Simulation summary

Formula; Symmetry; experimental value; Method; Remark; Result
bismuth copper oxide (BiCu4O3); No. 2; -; r2SCAN+rVV10; -; V/N 13.1 Å³/atom
manganese iron ruthenium oxide (Mn2FeRuO6); No. 146; -; r2SCAN+U; -; "shear modulus 68 GPa; E 180 GPa"
AlVO(BO3); Pnma; -; PBEsol+DMFT at 600 K; -; magnetic-ion character at the poorer band edge in DMFT, set to 0 if gapless or if a wide band determines the gap 15 %
nickel chromium zirconium oxide (NiCr2ZrO6); No. 29; -; r2SCAN+U; the magnetic order is undecided; net spin moment 0.40 Bohr magnetons per atom
Ti2RhCu2Ge2Si2; No. 63; -; r²SCAN; -; net spin moment 0.00 Bohr magnetons per atom
CuMnTeO5F; No. 33; -; HSE06; -; average altermagnetic spin splitting (HSE06) 0.050 eV
zinc tin antimonide (ZnSn2Sb2); No. 5; -; r2SCAN+rVV10; -; "ρ_calc 5.71 g/cc; decomposition energy (negative if stable) 5 meV per atom; cohesion energy 2.90 eV per atom; DOS(E_F) 0.01 per eV per atom"
TiGeRuO6; P21/c; -; r2SCAN+U; -; "ρ_calc 5.77 g/cc; decomposition energy (negative if stable) 2 meV per atom"
lithium manganese niobium oxide (Li2MnNb2O5); No. 160; -; HSE06; -; "ρ_calc 5.58 g/cc; decomposition energy (negative if stable) 54 meV per atom"
germanium diselenide; No. 137; "GeSe2 (amorphous): density 4.16 g/cm³ (293 K); GeSe2 (phase not stated): cohesive energy 3.14 eV per atom (heats of formation)"; r2SCAN+rVV10; -; "ρ_calc 4.99 g/cc; cohesion energy 3.43 eV per atom"
barium copper nitride (Ba4CuN3); No. 10; -; r2SCAN+rVV10; -; net spin moment 0.01 Bohr magnetons per atom
intermetallic Sr5Ru3; No. 166; -; r²SCAN; -; V/N 37.4 Å³/atom